Computed values

Calculations on layered hexagonal Al<sub>0.75</sub>Sc<sub>0.25</sub>N, held flat, with Zr substituted on 6.25% of cation sites and 2.08% of cation sites left vacant for charge compensation (epitaxial constraint: wurtzite-phase (0001), biaxial strain +2%, single quasirandom configuration, Al<sub>32</sub>Sc<sub>12</sub>Zr<sub>3</sub>N<sub>48</sub>) with DFT (LDA) (remark: not checked against measurements) yield a unit-cell parameter a of 3.325 Å and a unit-cell parameter c of 4.344 Å.